Q: What does rev-vdW-DF2 give for chain-C6 adsorbed on Rh(211) (chain-C6: a chain of bare carbon atoms)?
A: The nearest surface Rh distance from adsorbate C is 1.94 Å and the longest C–C bond in the adsorbed species is 1.47 Å.

Task: estimate the ωB97X-D3(BJ) result for gaseous NbF4⁻ (singlet, anion of: niobium tetrafluoride).
Answer: centre-to-ligand Nb–F distance 1.921 Å, smallest F–Nb–F bond angle 90 degrees and maximum F–Nb–F valence angle 171 degrees

Q: What does optB88-vdW//rev-vdW-DF2 give for the elementary step CH2CHCH2O* + O* → CH2CHCHO* + OH* on Cu(111) (remark: the same calculation in rev-vdW-DF2 missed its lab check)?
A: The ETS − EIS, with the reactants adsorbed separately as the initial state is 0.78 eV.

Task: estimate the scalar-relativistic LDA result for an isolated pair of neutral Rb and Zr atoms (lowest electronic state found, relative to the separate atoms) (remark: not checked against measurements).
Answer: interaction energy at a separation of 0.3 Å 9274.9 eV, interaction energy at a separation of 0.35 Å 6180.9 eV, interaction energy at a separation of 0.4 Å 4321.0 eV, interaction energy at a separation of 0.45 Å 3157.8 eV, interaction energy at a separation of 0.5 Å 2274.5 eV and interaction energy at a separation of 0.6 Å 1227.9 eV

Q: What does PBE0-D3(BJ)//ωB97X-D3(BJ) give for the gas-phase dissociative electron attachment e⁻ + Co(MeCp)(CO)2 → Co(CO)2 + MeCp⁻ (remark: not checked against measurements)?
A: The minimum energy thermochemically required for the reaction at 0 K is 1.80 eV.

Q: What does r2SCAN+rVV10 give for the reaction Zn-O + H2O → Zn-OH + H-O of one molecule with one Zn-O bond in amorphous InGaZnO4 (lowest found in a search over such bonds) (remark: this method missed its lab check on reaction energies; a learned potential made the glass; the search is unsure in glasses with a metal; includes a lasting rearrangement of the glass)?
A: The E(product) − E(empty glass) − E(free molecule) is -0.66 eV.

Task: estimate the r2SCAN+rVV10//rev-vdW-DF2 result for iodine transfer from adsorbed Ta(NH)I to the N-terminated ε-TaN(10-11) surface to form adsorbed Ta(NH) (remark: this method puts whole depositions too far uphill).
Answer: surface reaction energy ΔE, each adsorbate in its own cell 0.12 eV

Task: estimate the DFT-LDA result for the polar Pca2₁ phase of Hf0.5Zr0.5O2 with 12.5 cat.% Gd and compensating vacancies on 3.12% of O sites (single-domain (001) epitaxial film at +2% in-plane biaxial strain, single Hf14Zr14Gd4O62 SQS, 1 ∥ long axis, 3 ∥ polarization defined relative to the fluorite phase) (remark: not checked against measurements).
Answer: piezoelectric coefficient e33 -1.52 C m⁻², piezoelectric coefficient e31 -0.82 C m⁻², piezoelectric coefficient e32 -1.17 C m⁻², piezoelectric coefficient e15 -0.02 C m⁻² and piezoelectric coefficient e24 0.59 C m⁻²

Task: estimate the HSE06-D3(BJ)//r2SCAN+rVV10 result for the reaction F* + HfCp(NMe2)3 → NMe2* + Hf(C5H5)F(NMe2)2 (HfCp(NMe2)3 = (cyclopentadienyl)tris(dimethylamido)hafnium) on amorphous Si3N4 surface with 4.3 F atoms and 4.3 NH groups per nm² (cell footprint 1.16 nm²) (remark: not checked against measurements; its edge-sharing tetrahedra may be unusually reactive; one patch of a glass that a learned potential made; the product isn't quite the equation's; the slab has a lower form).
Answer: ΔEr for non-interacting reactants going to non-interacting products -0.68 eV

Q: What does rev-vdW-DF2 give for the reaction AlHBr2* → AlHBr* + Br* on Al-terminated γ-TiAl(110) (remark: this method puts whole depositions too far uphill)?
A: The surface reaction energy ΔE, each adsorbate in its own cell is 0.26 eV.

Task: estimate the r2SCAN-D4/SMD//B3LYP-D4 result for the aqueous cleavage of the Si-O bond of SiF2-O in the ring SiF2O(SiH2O)4 (a cluster model of SiO2) by HF (3 extra explicit H2O, [etchant] = 1 M, associative pathway) (remark: this method missed its lab check; the change with temperature is unreliable).
Answer: log10 of the Eyring rate constant per bond (s⁻¹) at 80 °C and 1 M etchant 5.1

Q: What does ωB97M-V//ωB97X-D3(BJ) give for the dissociation of Ru(O)H⁻ into RuH⁻ and O in the gas phase (remark: not checked against measurements; a ground state's spin is unsure; spin-contaminated)?
A: The ΔE of dissociation at 0 K is 5.42 eV.